| Compound | Space group | Case | Method | Remark | Result |
|---|---|---|---|---|---|
| URuGa | P-62m | [0001] axis strained uniaxially by +0.75% | r²SCAN | - | net spin moment 0.65 Bohr magnetons per atom |
| NbRu5NiAl5 | I-4m2 | - | HSE06 | - | mean density of states in a window of roughly ±0.4 eV centred on E_F 0.281 states/eV per atom; G_H 126.4 GPa; Young's modulus (Voigt–Reuss–Hill average) 319.2 GPa; elastic tensor component C11 395.9 GPa; elastic tensor component C12 137.2 GPa; elastic tensor component C13 138.4 GPa |
| Ir3Zn4 | R-3m | - | PET-OMat-S (machine-learned potential) | - | G_H 43.91 GPa; Young's modulus (Voigt–Reuss–Hill average) 120.6 GPa; elastic tensor component C11 249.1 GPa; elastic tensor component C12 141.1 GPa; elastic tensor component C13 104.5 GPa; elastic tensor component C33 231.9 GPa |
| PdPtSi2 | Pmc21 | - | HSE06 | - | calculated band-gap energy 0.00 eV |
| CoNi3Ag4 | R3m | - | PBEsol | - | mean density of states in a window of roughly ±0.2 eV centred on E_F 1.080 states/eV per atom; spin polarization ratio near the Fermi energy -64.02 %; largest local magnetic moment (spin contribution) 1.793 μB |
| Ag9InSn2 | P-6m2 | -1.5% (0001) biaxial strain | PET-OMat-S (machine-learned potential) | - | cell volume per atom 19.4 Å³ per atom |
| TiSe2 | Pnma | - | PET-MAD-S 1.6 (machine-learned potential) | doubtful: it includes the strain energy of another functional's geometry | energy relative to the R-3m phase 73.05 meV atom⁻¹ |
| PdSi2 | I4/mmm | - | HSE06 | doubtful: it includes the strain energy of another functional's geometry | formation energy per atom 0.02 eV/atom |